{"formula": "C6H18FeHgN4Sb2Se5", "sg": "P-1", "xc": "r²SCAN+rVV10", "elastic constant (C24) [GPa]": -2.9, "elastic constant (C25) [GPa]": -1.2, "elastic constant (C26) [GPa]": -4.7, "elastic constant (C34) [GPa]": 1.5, "elastic constant (C35) [GPa]": 1.6, "elastic constant (C36) [GPa]": 2.9}
{"formula": "Y2MgC", "sg": "P63/mmc", "xc": "DFT (r2SCAN)", "elastic constant (C11) [GPa]": 122, "elastic constant (C12) [GPa]": 40.2, "elastic constant (C13) [GPa]": 17.2, "elastic constant (C33) [GPa]": 99.8, "elastic constant (C44) [GPa]": 15.8}
{"formula": "Sc6Cu5Ge", "sg": "Immm", "xc": "DFT (r2SCAN)", "elastic constant (C11) [GPa]": 166, "elastic constant (C12) [GPa]": 75.3, "elastic constant (C13) [GPa]": 50.8, "elastic constant (C22) [GPa]": 142, "elastic constant (C23) [GPa]": 71.4, "elastic constant (C33) [GPa]": 155}
{"formula": "Ba3CrZr2O9", "sg": "C2/m", "xc": "r²SCAN+U", "elastic constant (C46) [GPa]": 4.3}
{"formula": "hydrohalite (NaCl·2H2O)", "xc": "r²SCAN+rVV10", "elastic constant (C46) [GPa]": -1.2}
{"formula": "Sr3AgPtO6", "sg": "R-3c", "xc": "DFT (r2SCAN)", "elastic constant (C11) [GPa]": 179, "elastic constant (C12) [GPa]": 77.6, "elastic constant (C13) [GPa]": 68.1, "elastic constant (C33) [GPa]": 213, "elastic constant (C44) [GPa]": 50.3, "elastic constant (C14) [GPa]": -0.2}
{"formula": "perovskite NdCrO3", "xc": "r²SCAN+U", "elastic constant (C44) [GPa]": 98.1, "elastic constant (C55) [GPa]": 117, "elastic constant (C66) [GPa]": 110}
{"formula": "Sc2NbC2", "sg": "R-3m", "xc": "DFT (r2SCAN)", "elastic constant (C11) [GPa]": 331, "elastic constant (C12) [GPa]": 76.0, "elastic constant (C13) [GPa]": 35.9, "elastic constant (C33) [GPa]": 230, "elastic constant (C44) [GPa]": 7.1, "elastic constant (C14) [GPa]": -9.3}
{"formula": "C26H46Si2", "sg": "P-1", "xc": "r²SCAN+rVV10", "elastic constant (C11) [GPa]": 15.4, "elastic constant (C12) [GPa]": 8.5, "elastic constant (C13) [GPa]": 6.3, "elastic constant (C22) [GPa]": 24.4, "elastic constant (C23) [GPa]": 5.7, "elastic constant (C33) [GPa]": 22.5}
{"formula": "Yb2Ti2O7", "sg": "Fd-3m", "xc": "DFT (r2SCAN)", "elastic constant (C11) [GPa]": 366, "elastic constant (C12) [GPa]": 122, "elastic constant (C44) [GPa]": 103}
{"formula": "AgCrHfS4", "sg": "P2/m", "xc": "DFT (r2SCAN)", "elastic constant (C44) [GPa]": 5.4, "elastic constant (C55) [GPa]": 15.1, "elastic constant (C66) [GPa]": 45.4, "elastic constant (C15) [GPa]": -0.6, "elastic constant (C25) [GPa]": 3.5, "elastic constant (C35) [GPa]": 5.9}
{"formula": "C16H20Co3N14O12", "sg": "P-1", "xc": "r²SCAN+rVV10", "elastic constant (C45) [GPa]": -1.4, "elastic constant (C46) [GPa]": -2.8, "elastic constant (C56) [GPa]": -0.2}
{"formula": "Sc6CSe5", "sg": "C2/m", "xc": "DFT (r2SCAN)", "elastic constant (C11) [GPa]": 159, "elastic constant (C12) [GPa]": 49.7, "elastic constant (C13) [GPa]": 57.1, "elastic constant (C22) [GPa]": 151, "elastic constant (C23) [GPa]": 54.3, "elastic constant (C33) [GPa]": 156}
{"formula": "Nb4AuC2Sb", "sg": "P-6m2", "xc": "DFT (r2SCAN)", "elastic constant (C11) [GPa]": 291, "elastic constant (C12) [GPa]": 87.2, "elastic constant (C13) [GPa]": 161, "elastic constant (C33) [GPa]": 306, "elastic constant (C44) [GPa]": 91.6}
{"formula": "BaHfF6", "sg": "R-3m", "xc": "DFT (r2SCAN)", "elastic constant (C11) [GPa]": 101, "elastic constant (C12) [GPa]": 46.2, "elastic constant (C13) [GPa]": 25.5, "elastic constant (C33) [GPa]": 107, "elastic constant (C44) [GPa]": 16.6, "elastic constant (C14) [GPa]": -2.7}
{"formula": "La6MgTe8", "sg": "Fm-3m", "xc": "r²SCAN+rVV10", "elastic constant (C11) [GPa]": 129, "elastic constant (C12) [GPa]": 13.9, "elastic constant (C44) [GPa]": 13.4}
{"formula": "Na4TeO5", "sg": "P-1", "xc": "DFT (r2SCAN)", "elastic constant (C11) [GPa]": 153, "elastic constant (C12) [GPa]": 22.2, "elastic constant (C13) [GPa]": 31.8, "elastic constant (C22) [GPa]": 128, "elastic constant (C23) [GPa]": 30.7, "elastic constant (C33) [GPa]": 146}
{"formula": "K2LaP2S7", "sg": "P21/c", "xc": "r²SCAN+rVV10", "elastic constant (C46) [GPa]": 1.3}
{"formula": "CrTi2Te6", "sg": "P-3m1", "xc": "r²SCAN+rVV10", "elastic constant (C11) [GPa]": 79.9, "elastic constant (C12) [GPa]": 20.2, "elastic constant (C13) [GPa]": 21.2, "elastic constant (C33) [GPa]": 42.4, "elastic constant (C44) [GPa]": 15.5, "elastic constant (C14) [GPa]": -6.2}
{"formula": "Sn2SeS3", "sg": "Pm", "xc": "r²SCAN+rVV10", "elastic constant (C46) [GPa]": -0.9}
{"formula": "CaCTeO5", "sg": "Pbca", "xc": "DFT (r2SCAN)", "elastic constant (C44) [GPa]": 31.8, "elastic constant (C55) [GPa]": 40.6, "elastic constant (C66) [GPa]": 40.9}
{"formula": "C14H14AgN5O3", "sg": "P2/c", "xc": "r²SCAN+rVV10", "remark": "elastically unstable", "elastic constant (C11) [GPa]": 33.3, "elastic constant (C12) [GPa]": 16.8, "elastic constant (C13) [GPa]": 18.4, "elastic constant (C22) [GPa]": 18.5, "elastic constant (C23) [GPa]": 8.2, "elastic constant (C33) [GPa]": 30.9}
{"formula": "ScInIrO6", "sg": "P-31c", "xc": "DFT (r2SCAN)", "elastic constant (C11) [GPa]": 298, "elastic constant (C12) [GPa]": 142, "elastic constant (C13) [GPa]": 122, "elastic constant (C33) [GPa]": 187, "elastic constant (C44) [GPa]": 77.1, "elastic constant (C15) [GPa]": -5.0}
{"formula": "Nb3Mn8In", "sg": "Cm", "xc": "DFT (r2SCAN)", "elastic constant (C46) [GPa]": 1.6}
{"formula": "Sc4Pt7Si2", "sg": "Pbam", "xc": "DFT (r2SCAN)", "elastic constant (C11) [GPa]": 255, "elastic constant (C12) [GPa]": 122, "elastic constant (C13) [GPa]": 144, "elastic constant (C22) [GPa]": 253, "elastic constant (C23) [GPa]": 157, "elastic constant (C33) [GPa]": 248}
{"formula": "YAu2Zn5", "sg": "Immm", "xc": "DFT (r2SCAN)", "elastic constant (C44) [GPa]": 30.7, "elastic constant (C55) [GPa]": 50.4, "elastic constant (C66) [GPa]": 38.6}
{"formula": "Ba3Sr6Zn", "sg": "P-3m1", "xc": "DFT (r2SCAN)", "elastic constant (C11) [GPa]": 20.3, "elastic constant (C12) [GPa]": 6.8, "elastic constant (C13) [GPa]": 4.5, "elastic constant (C33) [GPa]": 28.3, "elastic constant (C44) [GPa]": 6.3, "elastic constant (C14) [GPa]": -4.2}
{"formula": "CoNiSi", "sg": "Pnma", "xc": "DFT (r2SCAN)", "elastic constant (C11) [GPa]": 276, "elastic constant (C12) [GPa]": 156, "elastic constant (C13) [GPa]": 152, "elastic constant (C22) [GPa]": 355, "elastic constant (C23) [GPa]": 148, "elastic constant (C33) [GPa]": 356}
{"formula": "Y3Mg2Au3Sn", "sg": "Amm2", "xc": "DFT (r2SCAN)", "elastic constant (C11) [GPa]": 114, "elastic constant (C12) [GPa]": 69.9, "elastic constant (C13) [GPa]": 67.8, "elastic constant (C22) [GPa]": 122, "elastic constant (C23) [GPa]": 55.5, "elastic constant (C33) [GPa]": 126}
{"formula": "ZrCuGa5", "sg": "P4/mmm", "xc": "DFT (r2SCAN)", "elastic constant (C11) [GPa]": 139, "elastic constant (C12) [GPa]": 60.8, "elastic constant (C13) [GPa]": 88.3, "elastic constant (C33) [GPa]": 137, "elastic constant (C44) [GPa]": 42.1, "elastic constant (C66) [GPa]": 33.2}
{"formula": "Li3YI6", "sg": "C2", "xc": "r²SCAN+rVV10", "elastic constant (C11) [GPa]": 33.0, "elastic constant (C12) [GPa]": 9.6, "elastic constant (C13) [GPa]": 7.5, "elastic constant (C22) [GPa]": 35.8, "elastic constant (C23) [GPa]": 8.1, "elastic constant (C33) [GPa]": 29.9}
{"formula": "Rb2Nb3Cl9", "sg": "C2/m", "xc": "r²SCAN+rVV10", "elastic constant (C46) [GPa]": -0.2}